When MnCrO₄ (P-42₁m) is calculated with r2SCAN+U, the largest site-resolved magnetic moment is 2.56 μ_B, the saturation magnetisation μ_0M_s is 0.00 T, the abs(P(EF)) is 0.0 % and the energy of the lowest non-ferromagnetic order relative to the ferromagnetic state is -5.8 meV per magnetic atom. As measured, Mn0.5Cr0.5O2 (alloy, orthorhombically distorted rutile, CaCl2 type, Pnnm) has a saturation moment per atom of 0.107 μB.
When CuSiO₃ (C2/c) is calculated with rev-vdW-DF2, the largest site-resolved magnetic moment is 0.54 μ_B, the saturation magnetisation μ_0M_s is 0.00 T and the energy of the lowest non-ferromagnetic order relative to the ferromagnetic state is -52 meV per magnetic atom.
When L12 Fe₃Ga (Pm-3m) is calculated with DFT-PBE, the largest site-resolved magnetic moment is 2.39 μ_B, the saturation magnetisation μ_0M_s is 1.66 T, the abs(P(EF)) is 40 % and the energy of the lowest non-ferromagnetic order relative to the ferromagnetic state is 139 meV per magnetic atom. Experiment gives Fe3Ga (Fm-3m) an ordered moment of 2.18 μB (for Fe, 298 K, site D).
When Cs₂CoO₃ (Cmce) is calculated with r2SCAN+U, the largest site-resolved magnetic moment is 2.84 μ_B, the saturation magnetisation μ_0M_s is 0.00 T and the energy of the lowest non-ferromagnetic order relative to the ferromagnetic state is -242 meV per magnetic atom.
We ran r2SCAN+U on CsMnReCl₇ (P3m1) (remark: the magnetic order is undecided) and found that its largest site-resolved magnetic moment is 4.24 μ_B, its saturation magnetisation μ_0M_s is 0.00 T and its energy of the lowest non-ferromagnetic order relative to the ferromagnetic state is -30 meV per magnetic atom.
We ran r2SCAN+U on CeCoPa2O8 (P42/nnm) and found that its largest site-resolved magnetic moment is 2.67 μ_B, its saturation magnetisation μ_0M_s is 0.00 T and its energy of the lowest non-ferromagnetic order relative to the ferromagnetic state is -1 meV per magnetic atom.
We ran DFT (r2SCAN) on ZrCoSn (P-62m) and found that its largest site-resolved magnetic moment is 1.33 μ_B, its saturation magnetisation μ_0M_s is 0.00 T, its abs(P(EF)) is 0.0 % and its energy of the lowest non-ferromagnetic order relative to the ferromagnetic state is -90 meV per magnetic atom.
When AgOsF₆ (R-3) is calculated with DFT (r2SCAN), the largest site-resolved magnetic moment is 1.40 μ_B, the saturation magnetisation μ_0M_s is 0.00 T and the energy of the lowest non-ferromagnetic order relative to the ferromagnetic state is -2 meV per magnetic atom.